First-principles data

## KSiB3 (Pnnm, #58)
r2SCAN+rVV10 results
formation energy: -0.01 eV/atom

## calcite-type MnCO3
r2SCAN+U results
formation energy: -1.85 eV/atom
observed: formation enthalpy = -1.84 eV/atom (298 K, precipitated)